Calculations on the Al–H complex (Al_Si–Hᵢ) in zircon-type hafnium silicate (charge +1, spin 1/2, about C1 symmetry, nucleus: O with 1 Si at 1.64 Å and 2 Hf at 2.17 to 2.31 Å, 2.77 Å from the atom with the most spin) with HSE06 hybrid DFT yield a p-projected spin magnetization within the atom's PAW sphere of 0.021 electrons.

With HSE06 hybrid DFT, we obtain for the C–Y complex (C_O–Y_Zr) in monoclinic zirconia (charge 0, spin 1/2, on the O site with 3 Zr at a mean 2.09 Å, about C1 symmetry, nucleus: O with 1 C at 1.44 Å and 3 Zr at 2.24 to 2.26 Å, 1.44 Å from the atom with the most spin) a p-projected spin magnetization within the atom's PAW sphere of 0.046 electrons.

With HSE06 hybrid DFT, we obtain for the Al–F complex (Al_Ga–Fᵢ) in wurtzite gallium nitride [#186] (charge 0, spin 1/2, about Cs symmetry, nucleus: N with 3 Ga at 1.88 to 1.94 Å and 1 F at 2.10 Å, with the most spin) (remark: this charge is never the stable one) a p-projected spin magnetization within the atom's PAW sphere of 0.543 electrons.

Calculations on Li on Ga's site next to Sn on Ga's site in beta-Ga2O3 [C2/m] (charge +1, spin 1, on the Ga site with 4 O at a mean 1.84 Å and the Ga site with 6 O at a mean 2.00 Å, about Cs symmetry, nucleus: O with 3 Ga at 1.85 to 1.96 Å, 2.51 Å from the atom with the most spin, mean of 2 alike) with HSE06 hybrid DFT yield a p-projected spin magnetization within the atom's PAW sphere of 0.102 electrons.

Calculations on Fe substituting for Al in w-aluminum nitride (charge -1, spin 2, about Cs symmetry, nucleus: N with 3 Al at 1.84 to 1.85 Å and 1 Fe at 2.04 Å, 2.04 Å from the atom with the most spin, mean of 2 alike) with HSE06 hybrid DFT yield a p-projected spin magnetization within the atom's PAW sphere of 0.028 electrons.

Calculations on the Ca–H complex (Ca_Hf–Hᵢ) in monoclinic hafnium oxide [#14] (charge 0, spin 1/2, about C1 symmetry, nucleus: O with 2 Hf at 2.07 to 2.12 Å, 1 O at 2.31 Å and 1 Ca at 2.48 Å, with the most spin) with HSE06 hybrid DFT (remark: this charge is never the stable one) yield a p-projected spin magnetization within the atom's PAW sphere of 0.528 electrons.

With HSE06 hybrid DFT, we obtain for the Al–Y complex (Al_Zr–Y_Hf) in HZO (HfZrO₄) [#7] (polar orthorhombic phase, Hf and Zr in alternate (001) planes, charge -1, spin 1/2, about C1 symmetry, nucleus: O with 1 Al at 2.00 Å, 1 Zr at 2.06 Å and 1 Hf at 2.17 Å, 2.47 Å from the atom with the most spin) (remark: this charge is never the stable one) a p-projected spin magnetization within the atom's PAW sphere of 0.085 electrons.

With HSE06 hybrid DFT, we obtain for La on Al's site next to a vacancy of O in α-Al2O3 [R-3c] (charge +1, spin 1/2, about C1 symmetry, nucleus: O with 4 Al at 1.81 to 1.98 Å, 1.81 Å from the atom with the most spin) a p-projected spin magnetization within the atom's PAW sphere of 0.015 electrons.

Calculations on the O–Te complex (O_As–Te_As) in zinc-blende gallium arsenide (charge +1, spin 1/2, about C1 symmetry, nucleus: O with 3 Ga at 1.97 to 2.02 Å, part of the defect, 3.04 Å from the atom with the most spin) with HSE06 hybrid DFT (remark: this charge is never the stable one) yield a p-projected spin magnetization within the atom's PAW sphere of 0.024 electrons.

With HSE06 hybrid DFT, we obtain for the Al–Ga complex (Al_Ge–Ga_Ge) in tetragonal germanium dioxide (charge -1, spin 1/2, about Cs symmetry, nucleus: O with 1 Ge at 1.95 Å, 1 Al at 1.98 Å and 1 Ga at 2.05 Å, with the most spin) a p-projected spin magnetization within the atom's PAW sphere of 0.670 electrons.

With HSE06 hybrid DFT, we obtain for the C–C complex (C_B–C_B) in boron nitride (BN) [#216] (charge -1, spin 1/2, about C1 symmetry, nucleus: N with 3 B at 1.47 to 1.49 Å, 1.95 Å from the atom with the most spin) (remark: this charge is never the stable one) a p-projected spin magnetization within the atom's PAW sphere of 0.188 electrons.

With HSE06 hybrid DFT, we obtain for Co substituting for Ti in anatase titanium dioxide [#141] (charge +1, spin 1, about Cs symmetry, nucleus: O with 1 Co at 1.80 Å and 2 Ti at 2.20 to 2.40 Å, 1.8 Å from the atom with the most spin) (remark: a lower, rearranged state exists) a p-projected spin magnetization within the atom's PAW sphere of 0.746 electrons.

With HSE06 hybrid DFT, we obtain for Mg on In's site next to Sn on In's site in bixbyite In2O3 [Ia-3] (charge +1, spin 1/2, on the In site with 6 O at a mean 2.18 Å and the In site with 6 O at a mean 2.19 Å, about C1 symmetry, nucleus: O with 1 Mg at 2.09 Å and 2 In at 2.29 Å, with the most spin) a p-projected spin magnetization within the atom's PAW sphere of 0.620 electrons.

With HSE06 hybrid DFT, we obtain for Ge on Si's site next to interstitial Cu in α-quartz SiO2 [P3221] (charge 0, spin 1/2, about C1 symmetry, nucleus: O with 1 Si at 1.60 Å and 1 Ge at 1.81 Å, 3.2 Å from the atom with the most spin) (remark: this charge is never the stable one) a p-projected spin magnetization within the atom's PAW sphere of 0.095 electrons.

With HSE06 hybrid DFT, we obtain for Tc on Zn's site in wurtzite ZnO [P63mc] (charge +1, spin 2, about Cs symmetry, nucleus: O with 3 Zn at 1.95 to 1.98 Å and 1 Tc at 2.19 Å, 2.19 Å from the atom with the most spin) a p-projected spin magnetization within the atom's PAW sphere of 0.095 electrons.

With HSE06 hybrid DFT, we obtain for Si substituting for Y in cubic yttrium oxide (charge 0, spin 1/2, on the Y site with 6 O at a mean 2.28 Å, about C1 symmetry, nucleus: O with 4 Y at 2.23 to 2.30 Å, 4.26 Å from the atom with the most spin, mean of 2 alike) (remark: this charge is never the stable one) a p-projected spin magnetization within the atom's PAW sphere of 0.013 electrons.

With HSE06 hybrid DFT, we obtain for Co substituting for Ti in antiferrodistortive strontium titanate (charge +1, spin 1, about C1 symmetry, nucleus: O with 1 Co at 1.75 Å, 1 Ti at 2.27 Å and 4 Sr at 2.66 to 2.83 Å, 1.75 Å from the atom with the most spin) (remark: a lower, rearranged state exists; some of the distortion may be the host's own) a p-projected spin magnetization within the atom's PAW sphere of 0.225 electrons.